Calculated properties

Q: What does PBEsol give for a (010) film of TaWSi (about 9 Å thick ({100} on the underlying tetragonal axes))?
A: The computed band gap is 0.0 eV.

Q: What does HSE06 give for Pd2AsTe(11-20) (P-6m2) (film thickness 9.9 Å)?
A: The computed band gap is 0.0 eV.

Q: What does HSE06 give for the (101) surface of Ga6Sn (P4/nbm) (9.4 Å film)?
A: The computed band gap is 0.0 eV.

Q: What does DD-r2SCANH give for ordered InAl0.5Ga0.5O3 (Cm)?
A: The computed band gap is 4.8 eV.

Q: What does HSE12s+SOC give for AuZr4As(1 0 1) (P4/mcc) (film thickness 6.3 Å)?
A: The computed band gap is 0.0 eV.

Task: estimate the HSE06 result for PtBa(11-20) (P6_3/mmc) (film thickness 7.5 Å).
Answer: computed band gap 0.0 eV

Task: estimate the HSE12 result for Cr2FeSe4(0 1 0) (C2/m) (film thickness 7.2 Å) (remark: doubtful).
Answer: computed band gap 0.6 eV

Q: What does HSEsol+SOC give for the (001) surface of K2MoO2S2 (C2/c) (12.3 Å film)?
A: The computed band gap is 3.2 eV.

Q: What does HISS give for LaSeCl(1 0 0) (Pnma) (film thickness 15.0 Å)?
A: The computed band gap is 2.3 eV.

Task: estimate the HSEsol result for ordered Si0.5Ge0.5 (Fmmm).
Answer: computed band gap 0.4 eV
As measured, Si0.5Ge0.5 (alloy, amorphous) has an optical gap of 1.45 eV (film, hydrogenated a-Si,Ge:H, about 50 at.% Ge, glow discharge, Tauc plot).

Task: estimate the HSE06 result for SnPb2S3(0 1 0) (Pmmn) (film thickness 12.4 Å).
Answer: computed band gap 1.8 eV

Task: estimate the HSE06 result for a two-dimensional (2D) nanosheet of ordered GeS0.5Te0.5 (Pmc2_1) (4-layer).
Answer: computed band gap 0.7 eV